Ag2BaS2 in #164, barium monovacancy, under the most favorable growth conditions for the defect by r²SCAN with HSE06 band edges (remark: further charges may be stable) → formation energy with the Fermi level at midgap 0.80 eV
GeS2 in I-42d, F on S's site, in the growth that favours it most by r²SCAN with HSE06 band edges → E_f(q = +1, E_F = E_VBM) -0.60 eV, E_f(q = 0, E_F = E_VBM) 1.21 eV, E_f(q = -1, E_F = E_VBM) 3.19 eV
Pt5Ba in #191, (10-11) face, terminated by half a layer of Pt over Pt and Pt by r2SCAN → workfunction 4.83 eV
K4GeSe4 in #218, germanium monovacancy, Wyckoff position 6c at (0.25, 0.5, 0) by r²SCAN+rVV10 with HSE06 band edges (remark: further charges may be stable) → E(1+/2+) - E_VBM 0.48 eV, E_CBM - E(1+/2+) 2.75 eV, E(0/1+) - E_VBM 1.30 eV, E_CBM - E(0/1+) 1.93 eV, E(2−/0) - E_VBM 2.13 eV, E_CBM - E(2−/0) 1.10 eV
Lu4Ba3O9 in #155, (01-12) face, terminated by O over Ba, from the bulk band edges by HSE06 → ionization potential (IP) 4.95 eV
rutile germanium dioxide, complex formed by fluorine replacing oxygen and a germanium monovacancy by r2SCAN (remark: F_O–v_Ge can rearrange into a lower defect; v_Ge(-4) may not be converged; v_Ge can rearrange into a lower defect) → E_b (energy cost of separating the pair) for F_{O}^1+ + V_{Ge}^4- → (F_{O}–V_{Ge})^3- 2.69 eV
monoclinic hafnium oxide in #14, complex formed by barium replacing hafnium and calcium replacing hafnium by r2SCAN (remark: the host may rearrange around Ba_Hf–Ca_Hf(+1); a lower state of Ba_Hf–Ca_Hf(+1) may be missing; the host may rearrange around Ba_Hf–Ca_Hf(0)) → E(0/1+) - E_VBM 0.22 eV
alpha-silicon nitride in #159, boron replacing nitrogen, 2a position with (x, y, z) = (0, 0, 0.29) by r²SCAN with HSE06 band edges → full width at half maximum of the emission band at 300 K for hole capture at charge -1 0.71 eV
LaNiO4 in #2, (110) face, terminated by O over O and LaNi, from the bulk band edges by r²SCAN+U → EA 4.30 eV
K2Zr(BO3)2 in R-3m, K on Zr's site by r²SCAN with HSE06 band edges (remark: further charges may be stable) → zero-phonon line (ZPL) for electron capture at q = -2 2.96 eV, reorganization energy for electron capture by the q = -2 defect 1.11 eV, mean energy of the phonons coupled to electron capture by a center of charge -2 101 meV, lower-bound Huang-Rhys factor for capture of an electron by the defect with charge -2 11.1, classical electron capture barrier ΔE_b (initial charge -2) 0.77 eV, photoluminescence peak energy for radiative recombination of a conduction-band electron with the defect in charge state -2 1.85 eV
TmHoGeBr2 in #156 by r²SCAN+rVV10 → E_form -1.67 eV per atom
chalcopyrite CuGaTe2 in I-42d, interstitial Ga by r²SCAN+rVV10 with HSE06 band edges → unpaired-electron count n_unp at a net charge of +1 0.00, unpaired-electron count n_unp at a net charge of 0 1, unpaired-electron count n_unp at a net charge of -1 0.00